CuLa2Rh2 (space group No. 71)
functional: r²SCAN
zz component of the La electric-field-gradient tensor in its principal axis system: 7.00 ×10²¹ V/m²
asymmetry parameter η of the La EFG tensor: 0.41
abs(C_Q) for La: 34.9 MHz
maximum lanthanum nuclear quadrupole resonance (NQR) frequency: 7.34 MHz
zz component of the Rh electric-field-gradient tensor in its principal axis system: 15.4 ×10²¹ V/m²
asymmetry parameter η of the Rh EFG tensor: 0.40

ClFe24K6LiS26 (space group No. 25)
functional: r2SCAN shifted to the HSE06 gap
index of refraction for a-polarized light (589 nm): 3.36
refractive index at 589 nm for light polarized along b: 2.78
n_c(589 nm): 3.23